DFT results

formula & space group & case & method & remark & electron density-of-states effective mass (HSE06) [mₑ] \\
\hline
SrNb$_6$O$_{16}$ & Amm2 & - & HSE06 with spin-orbit coupling where it matters, at 300 K & - & 1.15 \\
Ga$_5$IrSi$_3$O$_{15}$ & P$\bar{1}$ & - & HSE06 with spin-orbit coupling where it matters, at 300 K & - & 0.40 \\
ThTeS & Pnma & carriers: electrons & HSE06 with spin-orbit coupling where it matters, at 300 K & - & 0.74 \\
neodymium indate perovskite & - & - & HSE06 with spin-orbit coupling where it matters, at 300 K & without spin-orbit coupling & 0.39 \\
barium zincate & P3$_1$21 & - & HSE06 with spin-orbit coupling where it matters, at 300 K & - & 0.39 \\
zinc pyrophosphate & C2/c & carriers: electrons & HSE06 with spin-orbit coupling where it matters, at 300 K & - & 0.45 \\
zinc metagermanate & C2/c & carriers: electrons & HSE06 with spin-orbit coupling where it matters, at 300 K & - & 0.28 \\
Ga$_3$AlO$_6$ & P2$_1$/m & carriers: electrons & HSE06 with spin-orbit coupling where it matters, at 300 K & - & 0.32 \\
ilmenite-type cadmium metagermanate & - & - & HSE06 with spin-orbit coupling where it matters, at 300 K & - & 0.24 \\
CdZnBe$_2$O$_4$ & Pc & carriers: electrons & HSE06 with spin-orbit coupling where it matters, at 300 K & - & 0.37 \\